compound	case	theory	remark	reaction energy of filling the O vacancy (negative if favourable) (from ½F2, charge 0 when empty and +1 when filled, Fermi level at the conduction band minimum) [eV]	reaction energy of filling the O vacancy (negative if favourable) (from ½F2, charge +2 when empty and +1 when filled, Fermi level at the conduction band minimum) [eV]
fluorine substituting for oxygen in amorphous InGaZnO4 with a low density of 4.75 g/cm³	at an O site originally bonded to Zn at 1.95 Å, Zn at 2.00 Å, Zn at 2.05 Å, In at 2.06 Å	DFT-r2SCAN	a learned potential made the glass; not checked against measurements; one site in one model	-4.62	-4.60